Formula, System, Theory, Remark, Binding energy (positive if bound) relative to interstitial H 3.2 Å into the amorphous SiO2 (Fermi level at the VBM of monoclinic HfO2) [eV]
an O vacancy with added H near the interface of monoclinic HfO2(001) on amorphous SiO2, 0.6 Å into the amorphous SiO2 from interface 1, r²SCAN, one site in one model; the passivant doesn't stay bonded at the defect; a nearby site is lower; a lower state of another sort isn't counted; includes a wider rearrangement of the stack; not checked against measurements, -1.22